First-principles data

Within r2SCAN meta-GGA, Zn2MgSr (space group R3m, rhombohedral) is found to have a phonon-limited basal-plane resistivity at 300 K of 14.98 μΩ cm, a phonon contribution to the c-axis resistivity at 300 K of 36.66 μΩ cm, an electron-phonon coupling parameter of 0.457 and a mean free path l_e of conduction electrons at 300 K of 8.159 nm.
Within PET-OMat-S (machine-learned potential), W2Zr3 (space group I4/mmm, tetragonal) is found to have a formation enthalpy of 0.19 eV/atom.
Within PBEsol+SOC, HfFe5 (space group F-43m) (+3.6% uniaxial strain along [110]) is found to have a mean density of states in a window of roughly ±0.2 eV centred on E_F of 0.741 states/eV per atom, a largest single-site spin moment (m_max) of 2.863 Bohr magnetons and a magnitude of the largest atomic orbital magnetic moment of 0.062 Bohr magnetons.
Within r2SCAN meta-GGA, Ca2AgBr5 (space group C2/c, monoclinic) is found to have a formation enthalpy of -1.92 eV/atom.